Calculated properties

rev-vdW-DF2 predicts that Ni(CH₂CHCH₂)₂* dissociating to Ni(CH₂CHCH₂)(CH₂CHCH)* and H* on δ-Ni₂Si(100) (b < a < c), Ni-terminated and precovered with 22.9 Ni/nm² (surface cell area 1.05 nm²) (remark: this method missed its lab check on clean surfaces' barriers; close to its periodic image, so may depend on the cell's size; an adsorbed state may be short-lived; the program warned about an electronic state) has an activation barrier relative to the adsorbed reactant of 0.40 eV. PBEsol ΔSCF on r²SCAN+rVV10 geometries predicts that an O atom (bonded to C, and to Ti of the surface) of intact adsorbed butanal on OH-terminated anatase TiO₂(001) (4.7 terminal OH nm⁻²) (surface coverage 0.78 nm⁻²) (remark: the real surface's full reconstruction is left out; at best metastable, as a reacted form is lower; a bond of the surface opens) has an O 1s core ionization energy (relative to the vacuum level of the surface with no adsorbate, calibrated using one experimental peak) of 536.99 eV and an O 1s binding energy shift relative to the substrate peak of 1.30 eV. HSE06 predicts that the (Cu_Zn–N_O) defect complex in OZn (ground-state configuration in each charge state) (remark: not checked against measurements) has a lowest eigenvalue of the elastic dipole tensor in charge state +2, with the Fermi level at the VBM (positive for lattice expansion) of 10.4 eV, a P2 (principal elastic dipole components ordered P1 ≤ P2 ≤ P3, positive = expansive), q = +2, EF = E_VBM of 19.3 eV and a highest elastic dipole principal value for the defect with charge +2, Fermi level at the top of the valence band (expansion positive) of 21.3 eV. PBEsol on rescaled r²SCAN geometries gives a freestanding 0.37 nm (10-10) film of Si₂Ta (space group P6₂22) (5-layer slab, Si-terminated on both sides, outermost Si–Si interlayer spacing 0.66 Å before relaxation, transport along [0001] at 300 K) (remark: not checked against measurements) a ballistic conductance per width G/W at -0.2 eV relative to the Fermi level of 2.16 G₀/nm, a ballistic conductance per width G/W at -0.1 eV relative to the Fermi level of 2.00 G₀/nm, a ballistic conductance per width G/W at +0.1 eV relative to the Fermi level of 2.10 G₀/nm and a ballistic conductance per width G/W at +0.2 eV relative to the Fermi level of 1.95 G₀/nm. PBEsol on HSE06 geometries gives the (Mg_Si–S_C) defect complex in 4H-CSi (4H polytype, charge +1, spin 1/2, on the quasi-cubic site of C and the quasi-cubic site of Si, about C1 symmetry, nucleus: Si with 4 C at 1.85 to 1.89 Å, 1.85 Å from the atom with the most spin) a ∫(ρ↑ − ρ↓) dV over the atom's Voronoi cell of 0.009 electrons. HSE06 predicts that the (Ca_Al–V_O) defect complex in α-Al₂O₃ (space group R-3c) (ground-state configuration in each charge state) (remark: not checked against measurements) has a (0/-) CTL above the VBM of 4.95 eV, a pressure coefficient of ε(0/-1) − EV of 5 meV/GPa and a shift per unit pressure of the (0/-1) trap depth measured from the conduction band edge, EC − ET of 47 meV/GPa. HSE06 on r²SCAN geometries gives InAlP₂ (P-4m2) at a substitutional Sn doping level of 1.4×10²¹/cm³ (12.5% of In positions) (ordered alloy, neutral dopants in a periodic supercell, undoped r2SCAN lattice parameters, without SOC) (remark: not checked against measurements) a ΔEV on doping (host-core aligned) of -0.054 eV, a retained spectral weight at the valence band maximum (VBM) of 99 %, a Sn share of the VB edge of 1.3 %, a shift of the conduction band minimum on doping, referenced to the host atomic cores of -0.110 eV, an unfolded weight at the conduction band edge Ec of 99 % and a proportion of the CBM wavefunction residing on Sn of 9.6 %. r²SCAN+rVV10 gives a C atom (in C5H9N2, which has no bond to the surface; bonded to 3 H and N; C-N 1.45 Å) of reacted 1,3-dimethylimidazol-2-ylidene (turned into C5H9N2 (with H from the slab, with no bond to the surface)) on amorphous SiO₂ surface with OSiMe3 and OH densities of 2.1 and 2.1 nm⁻², respectively (surface coverage 0.69 nm⁻²) (remark: one small patch, and a learned potential made the glass; the surface is metastable, as it has a lower form; other products may be lower) a d_C-H of 1.09 Å and a Δz above the uppermost heavy atom of the adsorbate-free surface of -0.5 Å. rev-vdW-DF2 on r²SCAN+rVV10 geometries predicts that one CO2 molecule in borosilicate glass with four B to 15 Si (modelled as Si30B8O72) (at one cell's lowest site, centred 2.96 Å from the nearest atom of the undisturbed glass, closest contact O to B 2.79 Å) (remark: not checked against measurements; the glass is a bond-switching model) has an E_sol (vs. free gas, < 0 if bound) of -0.45 eV. r²SCAN on r²SCAN+rVV10 geometries predicts that a Se atom (bonded to 2 H, and to 2 Mo of the surface) of intact adsorbed H2Se on Mo(110) (clean surface) (surface coverage 0.89 nm⁻²) (remark: at best metastable, as a reacted form is lower) has a ground-state q_Bader(Se) of -0.04 e, a Q_Bader of Se (final state, incl. core-hole charge) of -0.09 e and a Bader electron gain ΔN of the adsorbate in response to core ionization (overestimates the transferred charge) of 0.84. HSE06+D3(BJ) gives an O vacancy near the interface of amorphous HfO₂ on monolayer WS₂ (site in the amorphous HfO₂ film, 6.1 Å off interface 1, CN = 3 (Hf)) (remark: one site in one model; one charge is only metastable; this method missed its lab check) a ΔQ (+1/0) of 5.7 amu^½ Å. r²SCAN+rVV10//rev-vdW-DF2 gives the reaction Ru(Me-amd)2(CO)2* → Ru(Me-amd)2(CO)* + CO* on Al-terminated RuAl(100) precovered with 2.5 CH3 per nm² (1.61 nm² cell, Me-amd: N,N'-dimethylacetamidinate) (remark: the same calculation in rev-vdW-DF2 missed its lab check on clean surfaces' barriers; the barrier may be far too high, as the path may not begin at the reactant's lowest pose; the saddle has no imaginary mode on a rigid slab; DFT didn't follow the whole path) an activation barrier relative to the adsorbed reactant of 1.15 eV and a coverage-induced shift of the transition-state energy from its clean-surface value, both relative to the gas phase of -0.39 eV.